DFT results

Formula  Symmetry  Case  Method  Remark  EB(Ga 2p) − EB(Ga 2p, perfect crystal) [eV]
IGZO  #10  point defect Li_Zn, Ga and Zn ordered in rows, charge -1, atom: Ga with 5 O at 1.87 to 2.05 Å, 3.1 Å from the defect  HSE06 ΔSCF on r2SCAN geometries  such values missed their lab check, which had only other elements  -0.49